Crystal  System  Theory  Remark  dNN(Sc–O) at q = +3 [angstrom]  off-centre displacement of the Sc atom at charge +3 [angstrom]  dNN(Sc–O) at q = +2 [angstrom]  off-centre displacement of the Sc atom at charge +2 [angstrom]  dNN(Sc–O) at q = -1 [angstrom]  off-centre displacement of the Sc atom at charge -1 [angstrom]
zircon-type ZrSiO4  Sc_Si defect  HSE06  this charge state isn't settled  1.89  1.72  1.89  1.41  1.89  0.00